Calculated properties

tetragonal CaAgBi2 in P4/nmm; r2SCAN+rVV10; energy of formation -0.4 eV per atom
monoclinic Sc6AsP2Te3 in C2/m; DFT (r2SCAN); energy of formation -1.6 eV per atom
tetragonal SrAg8Ga4 in I4/mmm; DFT (r2SCAN); energy of formation -0.1 eV per atom
orthorhombic Sr3InGaSn2 in Imm2; DFT (r2SCAN); energy of formation -0.7 eV per atom
triclinic MgGa4Sn in P-1; DFT (r2SCAN); energy of formation 0.0 eV per atom
monoclinic C10H8Br2N2Pd in C2/c; r2SCAN+rVV10; energy of formation -0.1 eV per atom
rhombohedral KTaI3Cl3 in R3m; r2SCAN+rVV10; energy of formation -1.3 eV per atom
hexagonal Zr2VFe3 in P63/mmc; DFT (r2SCAN); energy of formation -0.1 eV per atom
orthorhombic La6IrZn5 in Cmmm; DFT (r2SCAN); energy of formation -0.4 eV per atom
Pd4TlSb2As in Imm2; DFT (r2SCAN); energy of formation -0.4 eV per atom
triclinic Tl2Ag5F12 in P-1; DFT (r2SCAN); energy of formation -1.5 eV per atom
monoclinic Ti2Pd4Au3 in C2/m; DFT (r2SCAN); energy of formation -0.5 eV per atom
NiPt3 in Pnma; DFT (r2SCAN); energy of formation 0.0 eV per atom
Lu2Co2Pb in Cmmm; DFT (r2SCAN); energy of formation -0.3 eV per atom
tetragonal ordered ScHf0.5Zr2.5 in I4mm; DFT (r2SCAN); energy of formation 0.1 eV per atom
Cu2Ag5Zn4 in C2/m; DFT (r2SCAN); energy of formation 0.0 eV per atom
tetragonal MnPdPt2 in P4/mmm; DFT (r2SCAN); energy of formation -0.4 eV per atom
tetragonal TaRhZn2 in P4mm; DFT (r2SCAN); energy of formation -0.3 eV per atom
cubic Fr2PtI6 in Fm-3m; r2SCAN+rVV10; energy of formation -0.9 eV per atom
monoclinic SrCuNiF6 in C2; r2SCAN+U; energy of formation -2.8 eV per atom
hexagonal LaCo2Al9 in P6/mmm; DFT (r2SCAN); energy of formation -0.4 eV per atom
Bi2MoO6 in I-42m; DFT (r2SCAN); energy of formation -1.6 eV per atom
Ni2CoSe4 in P-1; DFT (r2SCAN); energy of formation -0.3 eV per atom
rhombohedral Na4PaPu3S8 in R-3m; DFT (r2SCAN); energy of formation -1.9 eV per atom
orthorhombic Cr3NiB2 in Fmm2; DFT (r2SCAN); energy of formation -0.2 eV per atom
trigonal SbTe2 in P-3m1; r2SCAN+rVV10; energy of formation 0.0 eV per atom
cubic Pr3PtI3 in I4132; r2SCAN+rVV10; energy of formation -1.4 eV per atom
Pr3Cu2CmO8 in P4mm; DFT (r2SCAN); energy of formation -2.8 eV per atom
tetragonal Sr2Pd3AgAs4 in P-4m2; DFT (r2SCAN); energy of formation -0.8 eV per atom
tetragonal Cs4UO5 in I4/m; DFT (r2SCAN); energy of formation -2.3 eV per atom
triclinic ScZrMn17 in P1; DFT (r2SCAN); energy of formation 0.0 eV per atom
tetragonal Pd9InGa2 in P4/mmm; DFT (r2SCAN); energy of formation -0.5 eV per atom